Simulation summary

With MACE-MPA-0+D3(BJ) (machine-learned potential), we obtain for LaLu5ScAlO12 in Cm a shear modulus (VRH average) of 51.74 GPa, a Young's modulus (Voigt–Reuss–Hill average) of 138.0 GPa, a Γ-point frequency of the computational cell's topmost phonon branch of 697.4 cm⁻¹, a Poisson's ratio from the Hill-averaged bulk and shear moduli of 0.334, a longitudinal wave speed c_L in a polycrystal of 5.045 km/s and a shear sound speed (polycrystalline) of 2.521 km/s.
Calculations on an ultrathin sheet of CdI2-type magnesium dibromide (4L) with PBE+D3(BJ) yield a computed bandgap of 4.56 eV. Measurements on bulk MgBr2 (P-3m1) find a band gap of 8.2 eV.
With GGA-PBEsol, we obtain for CsTi2CP in P4mm a lattice constant a of 4.044 Å, a c lattice constant of 7.267 Å, a density ρ of 3.795 g/cm3, a nearest-neighbor distance averaged over all atoms of 2.372 Å and an average distance between each Cs atom and its closest neighbour of 3.161 Å.
Calculations on the (1 1 0) RhCoAl2 surface in P4/mmm (8.3-Å-thick slab) with r²SCAN yield a magnetic moment per atom of 0.14 μ_B/atom.
Calculations on the (11-20) Pb2SSe surface in R-3m (4.2-Å-thick slab) with GGA-PBE yield an ionization energy of 4.65 eV.
Calculations on the (1 0 0) Sr2ZrTiO6 surface in I4/m (8.4-Å-thick slab) with PBE+U yield an electron affinity (EA) of 2.60 eV.
Calculations on Ti2ZnSn in Pmmm with PW91 yield an electronic density of states near the Fermi level (within about 0.2 eV) of 0.760 states/eV per atom.
With AM05, we obtain for Pb4HfZrSn2O12 in Amm2 (remark: doubtful: it includes the strain energy of another functional's geometry) a heat of formation of -1.93 eV/atom.